Calculated properties

Rb3CuI2 in Immm | r2SCAN | softest optical mode frequency at q = 0 (negative if unstable): 36.08 cm⁻¹
CdTaN₂ in P4/mmm | PBEsol | softest optical mode frequency at q = 0 (negative if unstable): -366.9 cm⁻¹
HgZn₃TeSe₃ in Pm | r2SCAN | softest optical mode frequency at q = 0 (negative if unstable): 27.91 cm⁻¹
Be2CdZn2Se5 in R3m | PBEsol | softest optical mode frequency at q = 0 (negative if unstable): 33.58 cm⁻¹ | mean electronic dielectric constant ε_∞: 6.965 | directionally averaged long-wavelength refractive index: 2.639
ZrReSn₂S₈ in C2/m | r2SCAN | softest optical mode frequency at q = 0 (negative if unstable): 13.68 cm⁻¹
Sr2Au in Pnnm, -1.2% biaxial strain in the (010) plane | r2SCAN | softest optical mode frequency at q = 0 (negative if unstable): 41.03 cm⁻¹
Ni₆AlSi in P4/mmm | PBEsol | softest optical mode frequency at q = 0 (negative if unstable): 151.5 cm⁻¹
PdAlO₂ in R3̄m | HSE06 | softest optical mode frequency at q = 0 (negative if unstable): 184.8 cm⁻¹